DFT results

Within PET-OMat-S (machine-learned potential), Ti4Co3IrGe4 in Pm is found to have a cell volume per atom of 14 Å3/atom.
Within HSE06, monoclinic HgGa₄Sb₄Te in Cm is found to have a cell volume per atom of 30 Å3/atom.
TaNbNi8Al2 in P-4m2 was studied in r²SCAN+rVV10, where its cell volume per atom equals 12 Å3/atom.
Within GGA-PBEsol, monoclinic LaGa₃ in C2/m is found to have a cell volume per atom of 21 Å3/atom.
Within MEAM (force field), PtCu5 in P2/m is found to have a cell volume per atom of 12 Å3/atom.
Within r²SCAN+D3(BJ)-ATM, monoclinic SrLaCuTe₃ in P2₁/m is found to have a cell volume per atom of 33 Å3/atom.
orthorhombic Ti₃MoC₃ in Cmcm was studied in GGA-PBEsol, where its cell volume per atom equals 11 Å3/atom.
rhombohedral BiGaSnTe in R3m was studied in LDA, where its cell volume per atom equals 33 Å3/atom.
Within BEEF-vdW, monoclinic Al₃GaS₄I₄ in Cm is found to have a cell volume per atom of 33 Å3/atom.
Within r²SCAN, Sr2CdBi2 in Cmc21 is found to have a cell volume per atom of 36 Å3/atom.
orthorhombic MgZrCo in Cmcm was studied in GGA-PBEsol, where its cell volume per atom equals 18 Å3/atom.
Within GGA-PBEsol, monoclinic Ga₃P₂As in C2/m is found to have a cell volume per atom of 21 Å3/atom.